We ran vdW-DF2 on AsPdSr (Cmcm) and found that its computed band-gap energy is 0.0 eV.
We ran PBEsol on GaN3Sc2 (Pmmn) (on the lattice of Sc2AlN3) and found that its computed band-gap energy is 0.6 eV.
When EuIIn2O4 (P4/mmm) is calculated with PBEsol, the computed band-gap energy is 0.0 eV.
We ran rev-vdW-DF2 on Ga2STe (R3m) (at 4 GPa) and found that its computed band-gap energy is 0.3 eV.
When SrZn2 (P6/mmm) is calculated with HSE06, the computed band-gap energy is 0.0 eV.
We ran r2SCAN on Cs2CuPbF6 (Fm-3m) and found that its computed band-gap energy is 0.0 eV.
When Mo2Te6Ti (C2/m) (on the lattice of Zr2TiTe6) is calculated with HSE06, the computed band-gap energy is 0.0 eV.
When BGaNP (Pmc2_1) is calculated with HSE06, the computed band-gap energy is 1.4 eV.